| Compound | Case | Functional | Remark | Result |
|---|---|---|---|---|
| C_O with added H near the a-HfO₂/a-InGaZnO₄ interface | 1.0 angstroms inside the InGaZnO₄ (amorphous) from interface 2 | HISS | one site in one model; the glass itself may hold the carrier; the passivant doesn't stay bonded at the defect; includes a wider rearrangement of the stack; an unsure charge correction; the same calculation in HSE06 missed its lab check | transition level above valence band of amorphous InGaZnO4 (+7/+5) 2.88 eV |
| interstitial Zn near the interface of a-SiO₂ on a-InGaZnO₄ (interface model 2) | within amorphous SiO₂, 0.7 Å off interface 1, attached to 4 O in charge state q = +2, to 4 O in charge state q = 0 | r2SCAN meta-GGA | one site in one model; a metastable level in HSE06; includes a wider rearrangement of the stack; the same calculation in HSE06 missed its lab check | transition level above valence band of amorphous InGaZnO4 (+1/0) 1.18 eV |
| V_O–N complex near the a-Al₂O₃/a-InGaZnO₄ interface | 2.0 angstroms inside the Al₂O₃ (amorphous) from interface 2 | TASK | one site in one model; one charge is only metastable; the glass itself may hold the carrier; the passivant doesn't stay bonded at the defect; includes a wider rearrangement of the stack; an unsure charge correction; its depth differs with its charge; the same calculation in HSE06 missed its lab check | transition level above valence band of amorphous InGaZnO4 (+5/+4) 0.05 eV |